Simulation summary

With HSE06 hybrid DFT, we obtain for Si2SO3 [C2, no. 5] (C2 ordering, 54% unlike pairs) a theoretical energy band gap of 6.13 eV.
With r2SCAN meta-GGA, we obtain for GaBi [P2/m, no. 10] a theoretical energy band gap of 0.00 eV.
With r2SCAN+rVV10, we obtain for BaFeCoP2 [I-4m2, no. 119] a theoretical energy band gap of 0.00 eV.
With HSE06 hybrid DFT, we obtain for InGeTe3 [P-31m] (+0.5% biaxial strain in the (0001) plane) a theoretical energy band gap of 0.88 eV.